Simulation summary

| crystal | symmetry | system | method | remark | result |
|---|---|---|---|---|---|
| the gas-phase dissociative ionization e⁻ + SnMeI → SnMe⁺ + I + 2 e⁻ | - | - | CCSD(T)//ωB97X-D3(BJ) | not checked against measurements | thermochemical threshold energy at 0 K 9.52 eV |
| H-covered 4H-SiC(000-1) | - | neutral S atom on C's site, 0.98 nm² cell | r2SCAN+rVV10 | a state is metallic, and so sensitive to the k-mesh | change in the cell's outward dipole (with S in the top atomic layer, without that site's H, from the slab with S in the fifth atomic layer) 0.21 e Å |
| c-BAs | - | substitutional cobalt impurity at the boron site, total magnetization (μB): 2 for q = 0, 3 for q = -1 | r2SCAN meta-GGA | such energies were too low in their lab check | vertical emission energy if radiative (electron capture at charge 0) 0.93 eV; vertical photoionization energy (electron release from charge -1) 1.07 eV; vertical emission energy if radiative (hole capture at charge -1) 0.31 eV; vertical photoionization energy (hole release from charge 0) 0.45 eV |
| alpha-quartz SiO2 | P3_221 | boron-hydrogen pair (B_{Si}–H_{i}), charge -1, spin 1/2, about C1 symmetry, nucleus: Si with 4 O at 1.58 to 1.63 Å, 2.37 Å from the atom with the most spin | DD-PBE0 on HSE06 geometries | this charge is never the stable one; the isotropic part lacks core polarization | isotropic ²⁹Si hyperfine coupling a 6.78 MHz; axial ²⁹Si hyperfine coupling b (A∥ = a + 2b) -0.51 MHz |
| GaN (gallium nitride) | - | vacancy-hydrogen pair (Va_{N}–H_{i}), lowest-energy configuration for each charge state | HSE06 hybrid DFT | not checked against measurements | relaxation volume (charge 0) 1.9 Å³; slope of the formation energy with tensile biaxial strain in the (001) plane (charge 0) -62 meV/%; slope of the formation energy with tensile strain under uniaxial stress along [100] (charge 0, minimum over orientations) -40 meV/%; slope of the formation energy with tensile strain under uniaxial stress along [100] (charge 0, maximum over orientations) 17 meV/% |
| pristine Ru(0001) | - | C atom (in C8H10ORu; bonded to 3 H and C) of reacted RuCpEt(CO)2 (split into C8H10ORu (on Ru) and CO (on Ru)), at a coverage of 0.99/nm² | r2SCAN on r2SCAN+rVV10 geometries | other products may be lower | Bader charge of C (ground state) 0.01 e; Bader charge of C (with the core hole, counting its charge) -1.11 e; adsorbate's gain of Bader electrons with the core hole (which overstates the charge transfer) 0.67 |
| Si | - | gallium-carbon pair (Ga_{Si}–C_{i}), charge -1, atom: Si with 1 C at 1.81 Å, 3 Si at 2.33 to 2.47 Å and 1 Ga at 2.60 Å, 1.8 Å from the defect | HSE06 ΔSCF on r2SCAN geometries | such values missed their lab check; one k-point can split like atoms by about 0.3 eV; the frozen core may make Si's shifts 10 to 20% too large | core-level Si 2p binding-energy shift (relative to the perfect crystal) -0.22 eV |
| amorphous Si3N4 with 4.3 NH2 and 4.3 NH per nm² | - | full inhibitor layer of methanesulfonic acid (bound by MeSO3H + NH2* → CH3SO3* + NH3), 1.16 nm² cell, 3.4 molecules per nm² | r2SCAN+rVV10 | one patch of a glass that a learned potential made; the slab has a lower form | highest occupied level of the slab (relative to vacuum) -5.67 eV; lowest unoccupied level of the slab (relative to vacuum) -1.65 eV |
| Ir | - | interstitial nitrogen diffusion, path: the lowest for long-range travel | r2SCAN meta-GGA | the same calculation in PBEsol missed its lab check | migration volume (positive if pressure raises the barrier) 0.5 Å³; slope of the migration barrier with tensile biaxial strain in the (111) plane (minimum over orientations) -154 meV/%; slope of the migration barrier with tensile biaxial strain in the (111) plane (maximum over orientations) 28 meV/%; slope of the migration barrier with tensile strain under uniaxial stress along [100] -5 meV/% |
| wurtzite ZnS, 180° domain wall, (21-30) wall plane | - | IDB*, kink density 1 per 2.5 cells, wall displacement via kink migration, ε_xx = ε_yy = +4% with z along the polar axis | HSE06 on r2SCAN+rVV10 geometries | not checked against measurements; small changes of the gap are unreliable | calculated band gap (of a single domain, on the supercell's k-mesh) 3.01 eV; calculated band gap (with the walls, on the supercell's k-mesh) 2.99 eV; valence band edge relative to a single domain's 0.02 eV; conduction band edge relative to a single domain's 0.01 eV |
| amorphous Ga-Zn oxide (Ga:Zn = 5:1) | - | Ga atom (bonded to 4 O at 1.78 to 1.90 Å), defect-free, quenched sample 1 | LAK on r2SCAN geometries | such values missed their lab check; a learned potential made the glass; the sign means little, as η is near 1 | quadrupole coupling C_Q of ⁷¹Ga -16.3 MHz |
| BH2Cl adsorbed on Mo(111) | - | - | optB88-vdW//rev-vdW-DF2 | the same calculation in rev-vdW-DF2 missed its lab check; some starts fell apart, so it may be short-lived | adsorption energy (negative if bound) -2.50 eV; formation energy (against BH3(g), HCl(g) and H2(g)) -3.45 eV |
| amorphous InGaZnO4 | - | O atom (bonded to 3 In; to 4 In without the defect; 2.45 Å from the defect) at an O vacancy holding one H (charge -1; as H on metal; the missing O was bonded to 3 In and 1 Zn; nearest metals In at 2.1 Å, Zn at 2.3 Å, In at 2.5 Å, In at 2.8 Å and Ga at 3.0 Å) | HSE06 on r2SCAN geometries | such values missed their lab check; a learned potential made the glass; it may ionize in a larger cell; metals trap two of the electrons, and in HSE06 such forms are almost never as stable as charge +1; includes a lasting rearrangement of the glass | quadrupole coupling C_Q of ¹⁷O 6.51 MHz |
| Si52N56H16 model of Si-rich a-SiN:H with 13% hydrogen content | - | reaction Si-N + H2 → Si-H + H-N of one molecule with one Si-N bond, at a typical 1.75 Å bond making Si–N–Si angles of 125° and 127°, target Si bonded to 4 N, leaving N to 3 Si | r2SCAN on r2SCAN+rVV10 geometries | not checked against measurements; the glass is a bond-switching model | energy of the molecule beside the bond before it reacts (relative to the free gas and the empty glass) -0.04 eV |
| the aqueous reaction H2O + GeH(SiH3)3 → H2 + Ge(OH)(SiH3)3 | - | undissociated molecules at 1 mol/L in pure water, no explicit solvent | PBE0-D3(BJ)/SMD//B3LYP-D4 | checked against only a few measurements | Gibbs energy of reaction at 25 °C 22.4 kJ/mol |
| MoF3 on Mo/N-terminated β-Mo2N(001) | - | - | optB88-vdW//rev-vdW-DF2 | the same calculation in rev-vdW-DF2 missed its lab check | adsorption energy (negative if bound) -4.73 eV; formation energy (against Mo(s), HF(g) and H2(g)) -3.56 eV |
| CoSi2 | Fm-3m | slip by 1/2[1-10] on (111), between atomic planes 1.49 Å apart, under 2% compressive biaxial strain in the plane | r2SCAN meta-GGA | - | slip vector length 3.684 Å |
| gas-phase silylation Ni(CH2CHCH2)Cp + SiH2Cl2 → Ni(SiHCl2)Cp + CH3CHCH2 | - | - | ωB97M-V//ωB97X-D3(BJ) | not checked against measurements; part of the path wasn't followed, so the barrier may be higher | activation enthalpy at 298 K (from separated reactants, singlet path) 54.4 kJ/mol |
| amorphous In-Ga-Zn oxide (In:Ga:Zn = 1:2:1) | - | H atom (neighbours Zn at 1.73 Å (which has 3 O), In at 1.97 Å (5 O); nearest O at 2.78 and 2.81 Å) at an O vacancy holding one H (charge -1; as H on metal; the missing O was bonded to 1 In, 2 Ga and 1 Zn; nearest metals Zn at 1.8 Å, In at 2.2 Å, Ga at 2.4 Å, Ga at 3.1 Å and Zn at 3.4 Å) | HSE06 on r2SCAN geometries | such values missed their lab check, which had only other elements; a learned potential made the glass; it may ionize in a larger cell; metals trap two of the electrons, and in HSE06 such forms are almost never as stable as charge +1 | quadrupole coupling C_Q of ²H 0.053 MHz; field-gradient asymmetry η 0.27 |
| the gas-phase dissociation BCl2(PH3)⁺ → BCl2 + PH3⁺ | - | - | ωB97M-V//ωB97X-D3(BJ) | not checked against measurements | dissociation energy at 0 K 4.60 eV |
| vapor-phase conversion of MoF6 and Si2H6 into MoHF5 and SiH3SiH2F by exchange of ligands | - | - | ωB97X-D3(BJ) | - | activation entropy at 298 K and 1 bar (from separated reactants, singlet path) -150.9 J/(mol K); zero-point contribution to the activation enthalpy (from separated reactants, singlet path) 8.5 kJ/mol |
| Ta(110) whose terrace holds 3.3 Br atoms per nm² | - | etch step *TaBr3 + *Br → TaBr4(g) (the Ta is an adatom, and takes Br from the terrace), A = 1.23 nm² per surface cell | RPBE//r2SCAN+rVV10 | not checked against measurements; a lower path may exist; the open-shell product is less sure; the saddle may be that of another motion | overall barrier (largest rise from any state to a later one, desorption included) 2.86 eV |
| amorphous oxide of In and Zn in the atomic ratio 1:5 | - | O atom (bonded to 1 In and 3 Zn at 1.92 to 2.16 Å), non-defective cell, melt-quench realization 2 | r2SCAN meta-GGA | such values missed their lab check; a learned potential made the glass | quadrupole coupling C_Q of ¹⁷O 2.52 MHz; field-gradient asymmetry η 0.67 |
| ZnO (zinc oxide) | - | substitutional iron impurity at the zinc site, +1 charge state with 5 unpaired e⁻ | r2SCAN meta-GGA | - | on-site force constant of Fe (softest direction) 19.3 eV/Å²; on-site force constant of Fe (intermediate direction) 20.0 eV/Å²; on-site force constant of Fe (stiffest direction) 20.0 eV/Å² |